First-principles data

B4P2AsSb (P-4m2) | MS0 | direction-averaged hole mass m_h (harmonic mean) 0.278 m0
ordered Cd0.25Zn0.75Se0.75Te0.25 (Cm, monoclinic), -3% uniaxial deformation along [001] | HSE (remark: without LO-TO splitting) | highest-frequency Γ mode without LO–TO splitting 200 cm^-1
Sr3La3P3TeSe2 (Cm, monoclinic) | r²SCAN | formation enthalpy -1.97 eV atom⁻¹
GeTe2 (Fdd2, orthorhombic), +1.5% (001) biaxial strain | r²SCAN (remark: without LO-TO splitting) | highest-frequency Γ mode without LO–TO splitting 256 cm^-1
MnSnTaS6 (P3m1) | r²SCAN (remark: doubtful: it includes the strain energy of another functional's geometry) | formation enthalpy -0.79 eV atom⁻¹
BeSe2 (Pa-3, cubic) | GGA-PBEsol | frequency of the lowest Γ-point optical mode (negative values denote imaginary frequencies) 119.1 cm^-1 | birefringence (n_e − n_o) 0.000
4H-ZnS (P6_3mc, hexagonal), +2.4% uniaxial deformation along [11-20] | GGA-PBEsol | frequency of the lowest Γ-point optical mode (negative values denote imaginary frequencies) 54.59 cm^-1 | mean κ_lat (T = 300 K) 30.45 W/m-K | phonon thermal conductivity perpendicular to the c-axis at 300 K 30.95 W/m-K | κ_L,c(300 K) 29.43 W/m-K | mean κ_lat of the monoisotopic crystal at T = 300 K 33.61 W/m-K [observed: unstrained ZnS (F-43m): thermal conductivity 27 W/(m K) (m-ZnS grade); unstrained ZnS (wurtzite, P63mc): thermal conductivity 27 W/(m K) (in the basal plane); unstrained ZnS (zincblende, F-43m): thermal conductivity 26.5 W/(m K) (273 K)]
KH2SI (Pmma, orthorhombic) | r²SCAN (remark: without LO-TO splitting) | highest-frequency Γ mode without LO–TO splitting 2554 cm^-1
BaCu2Si (R-3m) | GGA-PBEsol | formation enthalpy -0.29 eV atom⁻¹
K4H2ClBr (P2/m, monoclinic), under 2 GPa pressure | r²SCAN | low-frequency dielectric constant 5.2
K4CdAs2 (R-3m, rhombohedral), under 2 GPa pressure | LAK | CBM effective mass 0.27 m0
zinc-blende AlP (F-43m, cubic), ε = +3.6% along [111], all other strain components zero | HLE17 | theoretical direct band gap 3.405 eV [observed: unstrained AlP (F-43m): smallest direct gap 3.62 eV]